Computed values

Compound  Method  Remark  Result
Si0.78Mg0.13Al0.09O1.825 glass  DFT-r2SCAN  a learned potential made the glass  ε_s 4.80
Zn0.58Ga0.42O1.21 glass  r2SCAN with HSE06's shift  a learned potential made the glass  refractive index at a wavelength of 633 nm 1.960
Ga14Sb21Te65 glass  r2SCAN+rVV10  a learned potential made the glass  ρ 5.669 g/cm^3; elastic modulus (E) 23.9 GPa; mean coordination 2.81; average bond length d_avg 2.799 Å; formation energy E_f -0.103 eV atom⁻¹
glassy B8Fe69P16Ta7  DFT-r2SCAN  a learned potential made the glass  ρ 8.079 g/cm^3; mean coordination 12.0; average bond length d_avg 2.547 Å; formation energy E_f -0.105 eV atom⁻¹